| Crystal | Symmetry | Method | avg. Bader vol. (Ba) [Å3] | avg. Bader vol. (Pd) [Å3] | avg. Bader vol. (O) [Å3] |
|---|---|---|---|---|---|
| Ba4PdO | Cmcm, No. 63 | DFT (r2SCAN) | 51.6 | 47.9 | 20.5 |